* a-SiO2 with 4.1 F atoms/nm², etch step (*O)3SiF + FNO(g) → (*O)2SiF2 + *ONO (FNO breaking the Si-O back bond), central Si with r(Si–F) = 1.56 Å and r(Si–O) = 1.61, 1.62, 1.64 Å before reaction, scissile bond 1.64 Å, A_cell = 1.45 nm²: r2SCAN+rVV10 (remark: one patch of a glass that a learned potential made; one site of one small amorphous model; the surface is metastable, as it has a lower form) zero-point correction to the activation barrier (from the adsorbed state) -0.01 eV, zero-point correction to the transition-state energy (relative to the separated reactants) 0.03 eV, zero-point correction to the adsorption energy before reaction 0.04 eV, zero-point correction to the reaction energy (from the separated reactants to the product) 0.02 eV